DFT results

Q: What does r2SCAN+rVV10 give for polar Pca2₁ HfO2 containing Sr on 6.25% of cation sites together with compensating O-site vacancies on 3.12% of O sites ((001) film at 0% biaxial strain, one quasi-random Hf30Sr2O62 cell, uniform polarization reversal with the polar and spacer layers swapping roles)?
A: The average displacement of the anions with respect to the cations is 0.511 Å and the path-averaged dynamical charge of the anion is -1.96 e.

Task: estimate the rev-vdW-DF2 result for the band of the C-O stretch of CO bonded to Mo (the lower in wavenumber of 2 such; 4 modes per cell) at the reacting site after the step Mo(CO)6 → Mo(CO)5* + CO* on bare Al(111) (1.1 nm² cell) (remark: such values missed their lab check in r2SCAN+rVV10; the product may have lower forms).
Answer: intensity-weighted band center in the harmonic approximation 1967 1/cm

Q: What does HSE06 ΔSCF on r2SCAN geometries give for the aluminum–zinc complex (Al_In–Zn_In) in bixbyite indium oxide (Ia-3) (charge -1, on the In site with 6 O at 2.18 Å and the In site with 6 O at 2.13 to 2.23 Å, atom: O with 1 Al at 1.92 Å, 2 In at 2.12 to 2.19 Å and 1 Zn at 2.35 Å, 1.9 Å from the defect) (remark: such values missed their lab check)?
A: The O 1s core-level shift relative to the perfect crystal is -0.89 eV.

Q: What does HSE06 give for F on O's site next to N on O's site in cubic Y2O3 (Ia-3) (charge -1, spin 1/2, about C1 symmetry, nucleus: Y with 5 O at 2.22 to 2.35 Å and 1 F at 2.43 Å, 4.02 Å from the atom with the most spin) (remark: hardly checked against measurements for such a metal; this charge is never the stable one; the orbital term is left out, and may be large; the isotropic part lacks core polarization)?
A: The smallest-magnitude principal value of the ⁸⁹Y hyperfine tensor is -28.5 MHz, the intermediate-magnitude principal value of the ⁸⁹Y hyperfine tensor is -29.3 MHz and the largest-magnitude principal value of the ⁸⁹Y hyperfine tensor is -39.2 MHz.

Q: What does r2SCAN with half a core hole give for an O atom (of a hydroxyl; neighbours Zn at 2.05 Å (which has 5 O), In at 2.16 Å (6 O), In at 2.63 Å (6 O); H at 0.975 Å; 0.97 Å from the defect) at interstitial H (charge +1; as a hydroxyl; nearest metals Zn at 2.4 Å, Ga at 2.5 Å, In at 2.6 Å, In at 2.9 Å and Ga at 3.0 Å) in amorphous phase of In-Ga-Zn-O with 3:2:1 cation stoichiometry (remark: such values missed their lab check; a learned potential made the glass)?
A: The O K-edge XAS onset shift vs. the same atom in the defect-free structure is 1.81 eV and the O K-edge NEXAFS centroid shift referenced to the same atom without the defect is 1.38 eV.

Q: What does PBEsol give for monoclinic Hf0.25Zr0.75O2, space group P21/c, with Si substituted on 3.12% of the cation sublattice (stress-free, one quasi-random Zr24Hf7SiO64 cell) (remark: not checked against measurements)?
A: The energy relative to the polar orthorhombic Pca2_1 phase is -49.3 meV per formula unit.

Q: What does ωB97M-V//r2SCAN+rVV10 give for the ligand transfer F* + AlH(CH3)2 → H* + AlF(CH3)2, which hands H to a top Si atom (originally bonded to 3 O and 1 F) on SiO2(101) (α-cristobalite) with 4.9 F nm⁻² (1.63 nm² cell) (remark: not checked against measurements)?
A: The adsorption energy E_ads prior to reaction, with negative values for exothermic adsorption is -0.53 eV, the energy change of reaction, separated reactants to products after desorption is -0.51 eV, the energy of the adsorbed products relative to the separated reactants, before desorption is -1.11 eV and the desorption energy of the product molecule is 0.60 eV.

Task: estimate the ωB97M-V/SMD//B3LYP-D4 result for the reaction of the OH⁻ anion with SiF3–N(CH3)2 (model compound for SiCN) that cleaves the Si–N linkage in water (3 further explicit waters, etchant at 1 mol/L, associative path) (remark: this method missed its lab check).
Answer: electronic energy ΔE of the prereaction complex referenced to the free reactants -21.7 kJ mol⁻¹, electronic energy ΔE of transition state 1 (hydrogen transfer and Si–O bond formation) referenced to the free reactants -19.4 kJ mol⁻¹, first-intermediate (adduct) electronic energy relative to the free reactants -135.4 kJ mol⁻¹, electronic energy ΔE of the second TS (transfer of H) measured from the separated reactants -108.3 kJ mol⁻¹, E_elec rel. to isolated reactants (2nd intermediate, adduct) -129.9 kJ mol⁻¹ and third transition-state electronic energy for 2 hydrogen transfers, referenced to infinitely separated reactants -121.2 kJ mol⁻¹

Q: What does r2SCAN+rVV10 give for the band of the scissor of NH2 bonded to Si (6 modes per cell) at the reacting site before the step N-H* + HfCl4 → N-HfCl3* + HCl on β-Si3N4(10-10) with 4.5 NH2 and 4.5 NH per nm² (1.3 nm² cell) (remark: such values missed their lab check in r2SCAN+rVV10)?
A: The ω_harm (lowest mode of the band) is 1582 1/cm and the max. harmonic freq. in the band is 1606 1/cm.

Q: What does PBE0-D3(BJ)/SMD//B3LYP-D4 give for HF-induced splitting of Ge(SiH3)(OH)2-SiH3 (SiGe model cluster) at its Ge–Si bond under aqueous conditions (1 further explicit water, etchant at 1 mol/L, direct path with no adduct) (remark: this method missed its lab check; ωB97M-V's barriers for Ge and SiGe are far above those from measured etch rates)?
A: The overall free-energy barrier ΔG‡ (25 °C, largest climb from the reactants or any earlier minimum) is 186.9 kJ mol⁻¹ and the lg(k/s⁻¹) per bond from Eyring theory at 25 °C and c(etchant) = 1 mol/L is -19.9.

Q: What does PBEsol on HSE06+D3(BJ) geometries give for interstitial H (charge +1; 6.7 Å into the amorphous HfO2 from the interface; nearest its centre are H at 0.0 Å, O at 1.0 Å and O at 1.7 Å) in a stack of a-HfO2/1L-WSe2 heterostructure (remark: atoms' shifts narrowly missed their lab check; one small model of the interface; includes a wider rearrangement of the stack)?
A: The defect-induced initial-state Hf 4f core-level shift for one atom 3.1 Å from the defect center is 0.17 eV, the initial-state contribution to the defect-induced O 1s binding-energy shift ΔEB of an individual atom 3.2 Å from the defect center (algebraically lower of 2 distinct shifts at that distance) is 0.12 eV, the initial-state O 1s core-level shift (CLS) in binding energy due to the defect for a single atom at 3.2 Å from its centre (higher in value of 2 inequivalent sites there) is 0.21 eV and the defect-induced initial-state Hf 4f core-level shift for one atom 3.2 Å from the defect center is 0.16 eV.

Task: estimate the r2SCAN result for the F-43m phase of GaAs with Hg-for-Ga substitution at 6.25% of the Ga positions (doping level 1.4×10²¹ cm⁻³) (periodic array of neutral dopants, at the undoped r2SCAN lattice) (remark: not checked against measurements).
Answer: theoretical band gap change due to dopant-induced lattice strain alone -0.104 eV

Q: What does r2SCAN on HSE06 geometries give for the rhodium interstitial (Rh_i) in sapphire (alumina) (charge +2, spin 1/2, about Ci symmetry, nucleus: O with 4 Al at 1.88 to 2.08 Å and 1 Rh at 2.16 Å, 2.16 Å from the atom with the most spin, mean of 2 alike)?
A: The quadrupolar coupling constant χ of oxygen-17 is 1.84 MHz and the local spin population from Voronoi analysis is 0.125 electrons.

Q: What does HSE06 give for Fe on Ga's site next to In on Ga's site in β-Ga2O3 (C2/m) (charge 0, spin 5/2, on the Ga site with 6 O at a mean 2.00 Å and the Ga site with 6 O at a mean 2.00 Å, about C1 symmetry, nucleus: O with 2 Ga at 1.83 to 1.94 Å and 1 Fe at 1.95 Å, 1.95 Å from the atom with the most spin)?
A: The oxygen-17 hyperfine interaction tensor eigenvalue closest to zero is -9.50 MHz, the oxygen-17 hyperfine interaction tensor eigenvalue with the middle absolute value is -12.5 MHz, the oxygen-17 hyperfine interaction tensor eigenvalue farthest from zero is -18.8 MHz and the core-polarization contribution to the ¹⁷O isotropic hyperfine coupling constant is 3.68 MHz.

Task: estimate the B3LYP-D4/C-PCM with no outer waters result for the uncharged aqueous species [Mn(C6H5O7)(H2O)3] (octahedral, quintet, ligand bound by 1 alcohol O and 2 carboxyl O, protonated at carboxyl O; ligand, in any protonation state: citrate).
Answer: Mn–O bond length to the ligand's alcohol group 1.823 Å, shortest Mn–O bond distance to the ligand's carboxyl O 1.937 Å, Mn–O(ligand carboxyl) bond length (max.) 2.136 Å, min. Mn–water bond length 2.021 Å and length of the longest manganese–water bond 2.226 Å

Q: What does r2SCAN give for the boron–hydrogen complex (B_Si–H_i) in hafnium silicate (I4_1/amd) (charge 0) (remark: such values missed their lab check)?
A: The initial-state chemical shift of the oxygen 1s binding energy for one atom 3.1 Å from the centre of the defect, referenced to the perfect lattice is -0.02 eV, the initial-state chemical shift of the silicon 2p binding energy for one atom 3.1 Å from the centre of the defect, referenced to the perfect lattice is 0.05 eV, the initial-state chemical shift of the oxygen 1s binding energy for one atom 3.7 Å from the centre of the defect, referenced to the perfect lattice is -0.07 eV, the initial-state O 1s BE shift vs. the perfect crystal (avg. of 2 atoms, 3.8 Å from defect center) is -0.04 eV, the initial-state chemical shift of the oxygen 1s binding energy for one atom 4.0 Å from the centre of the defect, referenced to the perfect lattice is 0.10 eV and the initial-state chemical shift of the oxygen 1s binding energy for one atom 5.0 Å from the centre of the defect, referenced to the perfect lattice is -0.09 eV.

Task: estimate the PBEsol result for Bi at the Mo/TiN coincidence phase boundary, (110) plane of Mo against the N-terminated (111) plane of TiN (one solute atom per 0.98 nm², matched at 14:13 surface cells, rotated by 0.8°, TiN strained by 0.2% and -2.7%) (remark: not checked against measurements; an idealized interface, with no sites tried inside the TiN).
Answer: solute segregation energy to the lowest-energy site from a substitutional site in bulk Mo (negative if bound) -0.62 eV

Q: What does TASK on r2SCAN geometries give for SrTiO3 in the cubic Pm-3m structure with 12.5% of the Ti atoms replaced by Hf (2.1×10²¹ cm⁻³) (periodic array of neutral dopants, at the undoped r2SCAN lattice, no spin-orbit coupling) (remark: not checked against measurements)?
A: The theoretical Eg (undoped host) is 2.708 eV.

Task: estimate the HSE06 on r2SCAN geometries result for a Ga atom (bonded to 4 O and 1 H; to 4 O without the defect; 1.79 Å from the defect) at an O vacancy holding one H (charge +1; as H on metal; the missing O was bonded to 1 In and 3 Ga; nearest metals Ga at 1.9 Å, Ga at 1.9 Å, Ga at 2.4 Å, In at 2.7 Å and Ga at 3.2 Å) in amorphous InGaO_x (In/Ga = 1/2) (remark: such values missed their lab check; a learned potential made the glass).
Answer: ⁷¹Ga quadrupole coupling constant (C_Q) 13.5 MHz

Task: estimate the non-spin-polarized r2SCAN+rVV10//rev-vdW-DF2 in VASP result for the surface reaction CHNH(a) → CNH(a) + H(a) over Ni2Al3(10-11) (remark: the same calculation in rev-vdW-DF2 missed its lab check; these minima needn't be the lowest).
Answer: ETS − E_min, with min the local minimum just before the transition state 2.137 eV and reverse barrier from the local minimum just after the transition state 0.807 eV

Q: What does HSE06 give for a Ge dangling bond (backed by two Ge and one O) near the interface of Al2O3 on Ge(001) (0.9 Å into the Ge from interface 1, the upper (001) face of Ge against Al2O3, total charge 0, reaction: Ge• + HCl → Ge-Cl + H) (remark: one path at one site in one model; not checked against measurements)?
A: The reaction energy for infinitely separated reactants and products is 1.34 eV.

Q: What does harmonic transition-state theory on RPBE//rev-vdW-DF2 give for the reaction Pt(CH3)3(Cp)* → Pt(CH2)(CH3)2(Cp)* + H* on Si-terminated PtSi(011) (axes b < a < c) precovered with 5.7 Cl per nm² (1.58 nm² cell) (remark: the surface itself rearranges; the layer rearranges into a higher form than its reference, and a lower one may exist; may be too fast, as any rise to the separated fragments isn't counted; the reactant is unbound in this method, so this means little)?
A: The log10 kf(200 °C) in s⁻¹ is -29.0, the log10 kf(300 °C) in s⁻¹ is -22.0 and the log10 kf(400 °C) in s⁻¹ is -17.1.

Q: What does DD-PBE0 on HSE06 geometries give for the aluminum–tungsten complex (Al_Zr–W_Hf) in ordered Hf0.5Zr0.5O2 (Pc) (polar orthorhombic phase, Hf and Zr in alternate (001) planes, charge -3, spin 1, about C1 symmetry, nucleus: Zr with 7 O at 2.04 to 2.29 Å, 3.44 Å from the atom with the most spin) (remark: not checked against measurements)?
A: The ⁹¹Zr quadrupole coupling constant CQ is 18.3 MHz.

Q: What does RPBE//rev-vdW-DF2 give for CH3CHCH3 on Si/Ti-terminated Ti5Si3(0001) (remark: the same calculation in rev-vdW-DF2 missed its lab check; the program warned about an electronic state)?
A: The E_f (vs. CH4(g), H2(g)) is 1.82 eV.